Simulation summary

InGa$_{2}$Sn (space group Pmmn)
functional: DFT (r2SCAN)
width of the energy range where the principal components of Re ε differ in sign: 0.00 eV
mean interband ε″ (800–2500 nm): 70

La4CoCu (space group P21/m)
functional: DFT (r2SCAN)
width of the energy range where the principal components of Re ε differ in sign: 0.00 eV
mean interband ε″ (800–2500 nm): 49

Sc$_{3}$Au$_{4}$Zn (space group P4/mmm)
functional: DFT (r2SCAN)
width of the energy range where the principal components of Re ε differ in sign: 0.00 eV
mean interband ε″ (800–2500 nm): 29

WPdAu (space group P4/nmm)
functional: DFT (r2SCAN)
width of the energy range where the principal components of Re ε differ in sign: 0.00 eV
mean interband ε″ (800–2500 nm): 45

Sc3SeS2 (space group Immm)
functional: DFT (r2SCAN)
width of the energy range where the principal components of Re ε differ in sign: 0.00 eV
mean interband ε″ (800–2500 nm): 20

HfZrRhZn (space group P4mm)
functional: DFT (r2SCAN)
width of the energy range where the principal components of Re ε differ in sign: 0.00 eV
mean interband ε″ (800–2500 nm): 38

Y$_{2}$Pt$_{5}$Zn$_{5}$ (space group Pmmm)
functional: DFT (r2SCAN)
width of the energy range where the principal components of Re ε differ in sign: 0.00 eV
mean interband ε″ (800–2500 nm): 39

FeNi$_{2}$Cu (space group I4/mmm)
functional: DFT (r2SCAN)
width of the energy range where the principal components of Re ε differ in sign: 0.00 eV
mean interband ε″ (800–2500 nm): 29

Ni$_{4}$Zn (space group R$\bar{3}$m)
functional: DFT (r2SCAN)
width of the energy range where the principal components of Re ε differ in sign: 0.00 eV
mean interband ε″ (800–2500 nm): 48

Ca$_{2}$RhC$_{2}$ (space group P$\bar{3}$m1)
functional: DFT (r2SCAN)
width of the energy range where the principal components of Re ε differ in sign: 0.00 eV
mean interband ε″ (800–2500 nm): 8.0

La$_{2}$Ni$_{4}$Sn$_{3}$Ge (space group P$\bar{4}$m2)
functional: DFT (r2SCAN)
width of the energy range where the principal components of Re ε differ in sign: 0.00 eV
mean interband ε″ (800–2500 nm): 26

Ba$_{2}$Ca$_{2}$Mg$_{15}$ (space group R$\bar{3}$m)
functional: DFT (r2SCAN)
width of the energy range where the principal components of Re ε differ in sign: 0.00 eV
mean interband ε″ (800–2500 nm): 52

Sc$_{3}$Rh$_{4}$Al (space group R$\bar{3}$m)
functional: DFT (r2SCAN)
width of the energy range where the principal components of Re ε differ in sign: 0.00 eV
mean interband ε″ (800–2500 nm): 51

SrPd$_{4}$Ga$_{6}$ (space group P$\bar{6}$m2)
functional: DFT (r2SCAN)
width of the energy range where the principal components of Re ε differ in sign: 0.00 eV
mean interband ε″ (800–2500 nm): 55

Pd$_{3}$AuSn$_{2}$ (space group Pmc2$_{1}$)
functional: DFT (r2SCAN)
width of the energy range where the principal components of Re ε differ in sign: 0.00 eV
mean interband ε″ (800–2500 nm): 32

CaMg$_{4}$Cu$_{2}$ (space group Cmmm)
functional: DFT (r2SCAN)
width of the energy range where the principal components of Re ε differ in sign: 0.00 eV
mean interband ε″ (800–2500 nm): 33

La$_{2}$Pd$_{2}$Pt$_{4}$P (space group I4/mmm)
functional: DFT (r2SCAN)
width of the energy range where the principal components of Re ε differ in sign: 0.00 eV
mean interband ε″ (800–2500 nm): 35

La$_{5}$Ir$_{2}$Zn$_{5}$ (space group C2/m)
functional: DFT (r2SCAN)
width of the energy range where the principal components of Re ε differ in sign: 0.00 eV
mean interband ε″ (800–2500 nm): 46

ScCu$_{2}$Ga$_{2}$ (space group P4/nmm)
functional: DFT (r2SCAN)
width of the energy range where the principal components of Re ε differ in sign: 0.00 eV
mean interband ε″ (800–2500 nm): 30

Ta$_{3}$Mo$_{5}$ (space group P2/m)
functional: DFT (r2SCAN)
width of the energy range where the principal components of Re ε differ in sign: 0.00 eV
mean interband ε″ (800–2500 nm): 44

Ca$_{3}$Mg$_{2}$Pt$_{3}$ (space group P6$_{3}$/mcm)
functional: DFT (r2SCAN)
width of the energy range where the principal components of Re ε differ in sign: 0.00 eV
mean interband ε″ (800–2500 nm): 43

RhTeS$_{2}$ (space group R$\bar{3}$m)
functional: DFT (r2SCAN)
width of the energy range where the principal components of Re ε differ in sign: 0.42 eV
mean interband ε″ (800–2500 nm): 12

CaIrInGa (space group C2/m)
functional: DFT (r2SCAN)
width of the energy range where the principal components of Re ε differ in sign: 0.00 eV
mean interband ε″ (800–2500 nm): 28

DyAu2Al2 (space group P4/nmm)
functional: DFT (r2SCAN)
width of the energy range where the principal components of Re ε differ in sign: 0.00 eV
mean interband ε″ (800–2500 nm): 28

Mg5RhAu2 (space group Pbam)
functional: DFT (r2SCAN)
width of the energy range where the principal components of Re ε differ in sign: 0.00 eV
mean interband ε″ (800–2500 nm): 57

Sc2MgPd2 (space group Immm)
functional: DFT (r2SCAN)
width of the energy range where the principal components of Re ε differ in sign: 0.00 eV
mean interband ε″ (800–2500 nm): 34

Ca$_{2}$YPd$_{3}$ (space group Cmmm)
functional: DFT (r2SCAN)
width of the energy range where the principal components of Re ε differ in sign: 0.00 eV
mean interband ε″ (800–2500 nm): 28

La$_{2}$CoInGa (space group P4/mmm)
functional: DFT (r2SCAN)
width of the energy range where the principal components of Re ε differ in sign: 0.00 eV
mean interband ε″ (800–2500 nm): 45

Ta2W5Mo (space group Pbam)
functional: DFT (r2SCAN)
width of the energy range where the principal components of Re ε differ in sign: 0.00 eV
mean interband ε″ (800–2500 nm): 31

ZrTaNb (space group I4mm)
functional: DFT (r2SCAN)
width of the energy range where the principal components of Re ε differ in sign: 0.00 eV
mean interband ε″ (800–2500 nm): 53

Sr$_{2}$PdAg$_{3}$ (space group Pmm2)
functional: DFT (r2SCAN)
width of the energy range where the principal components of Re ε differ in sign: 0.00 eV
mean interband ε″ (800–2500 nm): 12

Rh2IrS6 (space group C2/m)
functional: DFT (r2SCAN)
width of the energy range where the principal components of Re ε differ in sign: 0.10 eV
mean interband ε″ (800–2500 nm): 12